DFT results

compound; space group; system; method; remark; result
Fe2SeTe; Pmmn; -; PBEsol; -; volume 16.0 Å³ per atom
SiGe; P3m1; neutral Ge vacancy (site 1 of 6), 36-atom cell, Si-rich; PBE; doubtful; formation energy 3.36 eV